First-principles data

Calculations on a surface Zn atom (bonded to 4 O, and to O of the adsorbate; 1.4 Å below the adsorbate-free surface's top heavy atom) beside reacted HCOOH (split into CHO2 (on Zn) and H (on O)) on hydroxylated wurtzite ZnO(10-10) bearing terminal OH, bridging OH and H2O at 3.0, 3.0 and 3.0 per nm² respectively (adsorption density 0.75 nm⁻²) with r²SCAN ΔSCF on r²SCAN+rVV10 geometries (remark: its calibration, in a metal, may not carry over; other products may be lower) yield an E_B(Zn 2p3/2) (adsorbate-free surface E_vac = 0, calibrated to one experimental line) of 1026.16 eV. Calculations on the transition state for diffusion of N into the Mo(111) surface (the most weakly bound atom of an adsorbed layer of 5.8 N atoms/nm² (3 per cell), with the others left on the surface, between its most stable site up to 2.15 Å deep and that 2.15 to 4.3 Å deep) with rev-vdW-DF2 yield a z(N) − z(top atoms of clean surface) of -3.69 angstrom, a r(N–nearest Mo) of 1.95 angstrom, a minimum separation between this N and the remaining N adatoms of 4.49 angstrom and an atoms-in-molecules (AIM) charge of nitrogen of -1.34 e. With r²SCAN+rVV10, we obtain for the reaction Si-H + HCl → Si-Cl + H2 of one molecule with one Si-H bond in hydrogenated amorphous Si network (H12Si108) in which 10% of the atoms are H (single 1.49 Å Si–H bond, a low-TS choice, attacked Si with r(Si–H) = 1.49 Å and r(Si–Si) = 2.34, 2.36, 2.37 Å, leaving H linked to 1 Si) (remark: this method missed its lab check on reaction energies; a learned potential made the glass; some cells of the glass have a lower form) a ΔE_r (free gas + empty glass → reacted glass + free gaseous byproduct, < 0 if favorable) of 0.05 eV. With HSE06, we obtain for C at the Si position complexed with S at the O position (C_Si–S_O) in alpha-quartz O2Si (space group P3_221) (charge -1, spin 1/2, about C1 symmetry, nucleus: O with 1 C at 1.33 Å and 1 Si at 1.60 Å, 1.33 Å from the atom with the most spin) (remark: a lower, rearranged state exists) an a_iso(¹⁷O) of -70.6 MHz, an axial component of the ¹⁷O hyperfine tensor, (A∥ − A_iso)/2 of -14.1 MHz, a nuclear quadrupole coupling constant of ¹⁷O of -10.3 MHz, an asymmetry parameter η of 0.13, a site spin magnetisation (Voronoi-cell integration) of 0.085 electrons and an integrated s spin density inside the atomic PAW sphere of 0.007 electrons.